{"formula": "the reaction dmbd* → CH3C(CH2)C(CH2)CH2* + H* on Ru(10-15)", "case": "dmbd: 2,3-dimethylbutadiene", "xc": "harmonic transition-state theory on r²SCAN+rVV10//rev-vdW-DF2", "remark": "the same calculation in rev-vdW-DF2 missed its lab check on barriers", "log10 of the forward rate constant in s⁻¹ at 200 °C": 8.2, "log10 of the forward rate constant in s⁻¹ at 300 °C": 8.9, "log10 of the forward rate constant in s⁻¹ at 400 °C": 9.5, "log₁₀(k_−1/s⁻¹), reverse step, per site with θ = 1 for each reacting adsorbate, T = 300 °C": 5.6, "log10 of the probability of reaction per surface impingement from the gas at 300 °C": 0.0}
{"formula": "BHBr* dissociation to BH* + Br* at the (321) surface of molybdenum", "xc": "harmonic transition-state theory on RPBE//rev-vdW-DF2", "log10 of the forward rate constant in s⁻¹ at 200 °C": 12.5, "log10 of the forward rate constant in s⁻¹ at 300 °C": 12.5, "log10 of the forward rate constant in s⁻¹ at 400 °C": 12.5, "log₁₀(k_−1/s⁻¹), reverse step, per site with θ = 1 for each reacting adsorbate, T = 300 °C": -3.4}